Calculated properties

With r2SCAN+D3(BJ)-ATM, we obtain for the chalcopyrite CdGeAs2(110) surface (space group I-42d) (16.8 Å film) a γ_surf of 0.70 J/m².